DFT results

We ran r²SCAN+rVV10 on AuAlTe [C2/m, #12] (at 300 K) (remark: metallic, and in good metals electrons carry most of the heat; the lattice part leaves out scattering by electrons, so may be too high) and found that its lattice thermal conductivity within one 100 nm grain (a) is 3.3 W/(m K), its lattice thermal conductivity within one 100 nm grain (b) is 4.5 W/(m K) and its lattice thermal conductivity within one 100 nm grain (c) is 1.6 W/(m K).